Simulation summary

vdW-DF-cx run on AuPdTi in #107 finished: electronic DOS in a window of about ±0.2 eV centered on the Fermi energy = 0.512 states/eV per atom, average Fermi velocity = 3.713 10⁵ m/s